DFT results

Calculations on orthorhombic Fe4Co3Ni (Pmm2) (-2% biaxial strain parallel to (010)) with DFT-PBEsol (remark: doubtful) yield an a-axis lattice constant of 2.426 Å, a b of 7.975 Å, a lattice parameter c of 4.165 Å, a mass density of 9.458 g cm⁻³, a nearest-neighbor distance averaged over all atoms of 2.405 Å and a smallest first-neighbour distance of nickel of 2.407 Å. Calculations on Mo3Fe3Al2C2 (P-4m2) (at 8 GPa) with DFT-PBE yield an average volume per atom of 12.2 Å³ per atom. Calculations on rhombohedral AgCrSe2 (R-3m) with DFT-PBE yield an enthalpy of formation of -0.30 eV atom⁻¹. With SevenNet-0 (machine-learned potential), we obtain for B2 CoGa (remark: without LO-TO splitting) a highest phonon wavenumber at q = 0 (without LO–TO splitting) of 193 cm^-1. Calculations on rhombohedral Ga2TeSe (R3m) with PBE+D3(BJ) (remark: without LO-TO splitting) yield a highest phonon wavenumber at q = 0 (without LO–TO splitting) of 287 cm^-1. Calculations on trigonal PtMoSe3Te (P3m1) with DFT-PBE (remark: doubtful: it includes the strain energy of another functional's geometry) yield an enthalpy of formation of -0.25 eV atom⁻¹. Calculations on monoclinic KFeSe2 (C2/c) with PBEsol+U yield a net magnetic moment μ of 0.00 μB per atom. Calculations on hexagonal YGa2 (P6/mmm) with PET-MAD-S 1.6 (machine-learned potential) yield a Voigt–Reuss–Hill shear modulus of 46.27 GPa, an E_VRH of 115.0 GPa, a single-crystal elastic constant C11 of 165.2 GPa, a single-crystal elastic constant C12 of 52.55 GPa, a single-crystal elastic constant C13 of 49.61 GPa and a single-crystal elastic constant C33 of 80.47 GPa. With WC, we obtain for Hg2STe (P3m1) (+1% biaxial strain in the (0001) plane) a theoretical VBM–CBM gap of 0.00 eV. Calculations on orthorhombic TaTiWMo (Pmmn) (under uniaxial strain of -1.5% in the [100] direction) with DFT-PBEsol yield an average volume per atom of 15.9 Å³ per atom. With DFT-PBE, we obtain for NaInClI (R3m) (at 2 GPa) an εs of 13.0. Calculations on rhombohedral ZnHfO3 (R3c) with PET-MAD-S 1.6 (machine-learned potential) yield a single-crystal elastic constant C44 of 81.83 GPa, a Poisson's ratio (Voigt–Reuss–Hill average) of 0.301, an aggregate compressional wave velocity VP of 5.863 km/s, a polycrystalline transverse sound velocity of 3.128 km/s and a Debye temperature derived from elastic moduli of 460.2 K. Calculations on BaCdPF (P4/nmm) (+4.5% biaxial strain in the (001) plane) with GW (G0W0 from PBEsol) yield a theoretical VBM–CBM gap of 1.43 eV. Calculations on monoclinic SnSiO4 (P21) (+2% biaxial strain parallel to (001)) with DFT-PBEsol yield a theoretical min. direct gap of 3.123 eV. With DFT-PBEsol, we obtain for tetragonal NaCrN2 (I-42d) a net magnetic moment μ of 0.17 μB per atom. Calculations on hexagonal Y3GeF5 (P-62m) with DFT-PBEsol yield an enthalpy of formation of -3.06 eV atom⁻¹. With CHGNet 0.3.0 (machine-learned potential), we obtain for rock-salt SrTe (Fm-3m) an average volume per atom of 37.6 Å³ per atom. With DFT-PBEsol, we obtain for Ti2SiGe (P2/m) an enthalpy of formation of -0.58 eV atom⁻¹. Calculations on hexagonal TaNb5C6 (P-6) (-1% biaxial strain parallel to (0001)) with SevenNet-0 (machine-learned potential) yield a strain energy per atom of 2.896 meV per atom and a mean in-plane normal stress in the tension-positive convention of -3.761 GPa. Calculations on tetragonal PtPdSi (P42/mmc) with DFT-r2SCAN yield a density of states within about 0.4 eV of the Fermi energy of 0.356 states/eV per atom. With revTPSS, we obtain for BaCa3O4 (C2/m) (remark: doubtful: it includes the strain energy of another functional's geometry) an enthalpy of formation of -2.79 eV atom⁻¹. Calculations on monoclinic Ni3Cu3Sn2 (Pm) (pressurized to 2.5 GPa) with DFT-PBEsol yield an average volume per atom of 12.8 Å³ per atom. Calculations on cubic Al4PAs3 (P-43m) (ε = +2% along [001], all other strain components zero) with PET-OMat-S (machine-learned potential) yield a strain energy per atom of 3.165 meV per atom and a longitudinal stress in uniaxial tension (+) or compression (−) of 2.183 GPa. Calculations on tetragonal SrMgS2 (P4/mmm) with DFT (LDA) yield an enthalpy of formation of -1.90 eV atom⁻¹. With PBE+D3(BJ), we obtain for hexagonal SnSbF (P-6m2) (pressurized to 8 GPa) an average volume per atom of 18.6 Å³ per atom. With PW91, we obtain for a sheet of SnBiSbTe4 a theoretical VBM–CBM gap of 0.71 eV. Calculations on a 2D form of MnBi2S2Te2 with DFT-PBEsol yield a largest local magnetic moment (spin contribution) of 4.257 Bohr magnetons. Calculations on tetragonal WVN2 (P4/mmm) with DFT-r2SCAN yield a density of states within about 0.2 eV of the Fermi energy of 0.582 states/eV per atom and an avg. Fermi velocity vF of 4.102 10⁵ m/s. With DFT-PBE, we obtain for trigonal Tl2As2SnS6 (P-3) a me* of 0.51 m₀. Calculations on monoclinic NbMoN2 (Cm) with DFT-PBEsol yield a smallest first-neighbour distance of niobium of 2.172 Å and a distance from niobium to the furthest atom in its first coordination sphere of 2.227 Å. Calculations on BaSrZrTiO6 (Pmm2) with DFT-PBEsol yield a frequency of the lowest Γ-point optical mode (negative values denote imaginary frequencies) of 70.88 cm^-1. Calculations on orthorhombic Al2BP3 (C2221) (C2-ordered) with DFT-PBEsol yield an enthalpy of formation of -0.40 eV atom⁻¹.